DFT results

CrBr2 [P42/mnm], (001) surface, 7.5 Å film
functional: PET-OMat-S+D3(BJ) (machine-learned potential)
surface energy: 0.55 J/m²

ScSnO2 [R-3m], (11-20) surface, 4.8 Å film
functional: GGA-PBEsol
surface energy: 1.25 J/m²

InGa2As2Sb [Imm2], (100) surface, 8.4 Å film
functional: PBEsol+D3(BJ)
remark: doubtful: it includes the strain energy of another functional's geometry
surface energy: 0.77 J/m²

(10-10) AgGa3Al surface [P63mc, #186], slab thickness = 10.2 Å
functional: HSE06
remark: doubtful: it includes the strain energy of another functional's geometry
surface energy: 0.66 J/m²